{"compound": "C2N2Te2", "space_group": "P2_12_12_1, No. 19", "system": "at a pressure of 2 GPa", "method": "rev-vdW-DF2", "volume [Å³/atom]": 20.8}
{"compound": "ScTa2Ga4 intermetallic", "space_group": "I4/mmm, No. 139", "method": "r²SCAN+SOC", "volume [Å³/atom]": 17.1}